{"compound": "In3CuRu2Zr3", "space_group": "P-62m, no. 189", "method": "isotropic Eliashberg theory in r2SCAN", "Tc (isotropic Migdal–Eliashberg) [K]": 0.7}
{"compound": "CuNi2Ba2", "space_group": "Cm, no. 8", "method": "r2SCAN", "largest local moment [μ_B]": 0.11, "saturation magnetisation μ_0M_s [T]": 0.00, "absolute spin polarisation at the Fermi level [%]": 0.00, "energy change from FM to the most stable non-FM ordering [meV per magnetic atom]": -20}
{"compound": "CuVO3", "space_group": "R-3c", "method": "r2SCAN", "mean atomic volume [Å^3/atom]": 9.6}
{"compound": "ZrRaSe3", "space_group": "P6_3cm, no. 185", "method": "r2SCAN+rVV10", "net magnetic moment μ [Bohr magnetons per atom]": 0.00}
{"compound": "TiMnLa2O6", "space_group": "P2_1/c, no. 14", "method": "r2SCAN+U", "formation energy from the elements [eV atom⁻¹]": -3.39}
{"compound": "(001)-oriented Ag2Mg5P4 surface", "space_group": "I-42m, no. 121", "method": "r2SCAN", "γ_surf [J m-2]": 0.76}
{"compound": "TiHfPb2O6", "space_group": "R3m, no. 160", "method": "HSE06", "formation energy from the elements [eV atom⁻¹]": -2.45}
{"compound": "Zr2TlC", "space_group": "R-3m", "system": "spin-orbit: if heavy", "method": "the bands' velocities (r2SCAN, with PBEsol's spin-orbit correction)", "plasma energy ħω_p (r2SCAN) [eV]": 4.03}
{"compound": "hafnium diphosphate", "space_group": "P2_1, no. 4", "method": "r2SCAN", "net magnetic moment μ [Bohr magnetons per atom]": 0.00}
{"compound": "Ir2Os2LaSrSi4", "space_group": "P-4m2, no. 115", "method": "r2SCAN", "crystallographic density Dx [g cm⁻³]": 10.19, "ΔE vs. competing phases [meV atom⁻¹]": 3, "cohesive energy (E_coh) [eV atom⁻¹]": 6.33, "electronic density of states at the Fermi level N(EF) [per eV per atom]": 0.30}
{"compound": "Ag3Mn", "space_group": "P4/mmm, no. 123", "method": "phonons alone in PBEsol, with the spins held in order, at 300 K", "phonon-limited electrical resistivity at 300 K [micro-ohm cm]": 12.41, "electron MFP for e-ph scattering ℓe-ph(300 K) [nm]": 15.2}
{"compound": "Mo2WTa", "space_group": "Fm-3m, no. 225", "method": "r2SCAN", "crystallographic density Dx [g cm⁻³]": 14.30, "ΔE vs. competing phases [meV atom⁻¹]": 2, "cohesive energy (E_coh) [eV atom⁻¹]": 6.94, "electronic density of states at the Fermi level N(EF) [per eV per atom]": 0.47}
{"compound": "(10-17)-oriented InScO surface", "space_group": "R-3m, no. 166", "method": "r2SCAN", "γ_surf [J m-2]": 0.79}
{"compound": "Na3TaNb2O6", "space_group": "P-6m2", "method": "r2SCAN", "net magnetic moment μ [Bohr magnetons per atom]": 0.00}
{"compound": "PbCs2Te4", "space_group": "Pnma, no. 62", "method": "r2SCAN+rVV10", "bulk modulus B [GPa]": 17}
{"compound": "Hf4AsN4Cl2", "space_group": "R-3m", "method": "r2SCAN+rVV10", "net magnetic moment μ [Bohr magnetons per atom]": 0.00}
{"compound": "Mo4C3", "space_group": "C2/m, no. 12", "method": "LDA", "net magnetic moment μ [Bohr magnetons per atom]": 0.00}
{"compound": "Ti8O13", "space_group": "R-3, no. 148", "method": "r2SCAN+U, with HSE06's ε∞", "highest Γ-point phonon frequency including LO–TO splitting [cm-1]": 796, "refractive index for light polarised along the slowest principal axis": 2.32}
{"compound": "UBiBaKO7", "space_group": "Imma, no. 74", "system": "temperature: 900, bands: hse06, doping: 19", "method": "Boltzmann transport with scattering in proportion to the density of states (r2SCAN's bands fitted to HSE06's, with spin-orbit coupling)", "Seebeck coefficient α at 900 K for 10¹⁹ cm⁻³ electron doping with relaxation time τ ∝ 1/DOS [μV/K]": -650, "p-type Seebeck coefficient S (10¹⁹ cm⁻³, 900 K, DOS-proportional scattering) [μV/K]": 477}
{"compound": "CrMnSe2", "space_group": "C2/m, no. 12", "method": "r2SCAN", "bulk modulus B [GPa]": 63}
{"compound": "Ca3Fe5GaAs6", "space_group": "P1", "method": "r2SCAN", "modulus of rigidity (G) [GPa]": 14, "Young's modulus [GPa]": 40}
{"compound": "(100)-oriented Be4Co3Fe surface", "space_group": "Im-3m, no. 229", "method": "r2SCAN", "γ_surf [J m-2]": 2.24}
{"compound": "(331)-oriented TaHgBa2O6 surface", "space_group": "Fm-3m, no. 225", "system": "alternative termination", "method": "r2SCAN", "γ_surf [J m-2]": 0.91}
{"compound": "Cu26Sr3O16", "space_group": "R32, no. 155", "method": "r2SCAN+U", "modulus of rigidity (G) [GPa]": 8, "Young's modulus [GPa]": 22}
{"compound": "Pt5BaSi", "space_group": "P4/mmm, no. 123", "method": "PBEsol", "modulus of rigidity (G) [GPa]": 42, "Young's modulus [GPa]": 115}
{"compound": "K2SiN2", "space_group": "Ibam, no. 72", "system": "temperature: 300", "method": "r2SCAN", "LTC in the direction of easiest heat flow at 300 K from the phonon Boltzmann equation at the r2SCAN level [W/m-K]": 18.02, "direction-averaged phonon thermal conductivity of the isotopically pure crystal at 300 K from the Boltzmann transport equation with r2SCAN [W/m-K]": 7.31, "4-phonon to total scattering rate ratio for heat-carrying modes (phonon BTE, r2SCAN, 300 K) [%]": 9.8, "mean free path above which phonons carry half of the heat at 300 K (Boltzmann transport, r²SCAN) [nm]": 11.6, "lattice thermal conductivity along the a axis at 300 K from the Boltzmann transport equation with r2SCAN [W/m-K]": 1.45, "BTE-calculated b-direction phonon thermal conductivity κph at 300 K in r2SCAN [W/m-K]": 1.24}
{"compound": "Al4MgSiP6", "space_group": "P-42_1m, no. 113", "system": "temperature: 300", "method": "Boltzmann equation in r2SCAN", "r2SCAN direction-averaged lattice thermal conductivity κL at 300 K [W/m-K]": 44.5, "κ_lat along the lowest-conductivity axis (T = 300 K, BTE, r²SCAN) [W/m-K]": 39.30, "max/min LTC anisotropy at 300 K (DFT-r2SCAN + BTE)": 1.20, "mean relative spectral width of the phonon modes at 300 K from Boltzmann transport theory at the r²SCAN level [%]": 0.35, "fraction of the phonon thermal conductivity carried by interband tunneling at 300 K (r2SCAN BTE) [%]": 1.00}
{"compound": "(102)-oriented Ga2MgSiAs4 surface", "space_group": "I-4, no. 82", "method": "r2SCAN+rVV10", "remark": "may be polar", "γ_surf [J m-2]": 0.92}
{"compound": "W5Nb3Ti2Si8N22", "space_group": "P-6m2, no. 187", "method": "r2SCAN, for the best-conducting or the mean polarisation", "remark": "above a zero of ε1 at 0.30 eV that is too damped to count", "first plasmon energy Ep (best-conducting or mean polarisation) [eV]": 16.70}
{"compound": "Si3As4O12", "space_group": "C2, no. 5", "method": "r2SCAN+rVV10", "net magnetic moment μ [Bohr magnetons per atom]": 0.00}
{"compound": "Os4Tc4CN", "space_group": "P-6m2, no. 187", "method": "PBEsol", "modulus of rigidity (G) [GPa]": 241, "Young's modulus [GPa]": 603}
{"compound": "Cu2ZnGe5P8", "space_group": "I-4m2", "method": "r2SCAN+rVV10", "formation energy from the elements [eV atom⁻¹]": -0.15}